DFT results

interstitial H near the a-HfO2/a-SiO2 interface, within amorphous SiO2, 0.8 Å off interface 1, attached to 1 O in charge state q = +1, to 1 Hf in charge state q = -1 by HISS (remark: one site in one model; a metastable level in HSE06; the H stays a proton, with its electrons on the stack's own atoms; not converged with the cell's size; the same calculation in HSE06 missed its lab check) -> (+1/0) charge transition level above the a-HfO2 VBM 5.63 eV